Computed values

SiC (P-6m2); WC (remark: doubtful: it includes the strain energy of another functional's geometry); energy per atom referenced to form 1 in space group P63mc 1272 meV per atom
HgS (P63mc), started as P63mc (form 2); DFT (PBEsol); energy per atom referenced to form 1 in space group P63mc 0.04 meV per atom
rock-salt SZn (Fm3̄m, #225); rSCAN (remark: doubtful: it includes the strain energy of another functional's geometry); energy per atom referenced to form 1 in space group P63mc 320.7 meV per atom